Compound & Symmetry & Functional & Spread of the onset of absorption between polarisations [eV] & Electronic permittivity by independent particles & Limiting solar efficiency of a film 500 nm thick [%] & Absorption coefficient at 589 nm [per μm] \\
\hline
tetragonal InGaO2 & I4/mcm, #140 & r²SCAN with independent particles and HSE06's gap & 1.21 & 6.53 & 23.8 & 16.07 \\